initially bare rutile SnO2(110), after replacing 1.6 O per nm² by 2 F each, reaction O(surface) + F2(g) → 2 F(surface) + 1/2 O2(g), 1.29 nm² cell by HSE06//r2SCAN+rVV10 (remark: not checked against measurements; sensitive to the slab's thickness) => integral reaction energy at this coverage, averaged from zero coverage -5.16 eV